| Compound | Symmetry | System | Functional | Remark | Specific surface energy [J m-2] |
|---|---|---|---|---|---|
| rock-salt lanthanum monoxide | Fm-3m | (311) face | r2SCAN+rVV10 | - | 1.3 |
| SnBe2SiAs4 | I-4 | (110) face | r²SCAN | - | 0.9 |
| NbKTeO6 | P41 | (120) face | r²SCAN | perhaps lowered by a distortion | 1.0 |
| Ga2GeS | I-42d | (102) surface | r²SCAN | - | 0.7 |
| Cd15PbGe8Si8P32 | P1 | (101) surface | r²SCAN | may be polar | 0.7 |
| TeSe3 | P3121 | (11-20) face | r2SCAN+rVV10 | - | 0.2 |
| Na2HfO3 (sodium hafnate) | C2/m | (021) face | r²SCAN | - | 1.0 |
| vanadium iron boride VFe3B4 | Pmm2 | (111) face | r²SCAN | - | 2.5 |
| Al7TlZn8As8S8 | R3m | (10-11) face | r²SCAN | - | 0.8 |
| barium gallium oxide Ba3GaO | Pm-3m | (210) face | r²SCAN | perhaps lowered by a distortion | 0.5 |
| Ta3AlC | Cmcm | (011) surface | r²SCAN | - | 2.8 |
| Ca-Cu-In compound CaCu9In2 | P4/mbm | (111) face | r²SCAN | - | 1.4 |
| calcium magnesium fluoride CaMg2F6 | C2/m | (20-1) face | r²SCAN | - | 0.6 |
| actinium titanium oxide Ac4Ti3O12 | R-3 | (10-17) face | r²SCAN | - | 1.1 |
| La-Tm-Ru compound La2Tm3Ru2 | P-1 | (101) face | GGA-PBEsol | - | 1.1 |
| LiAlHf2N4 | Pc | (121) surface | r²SCAN | may be polar | 1.9 |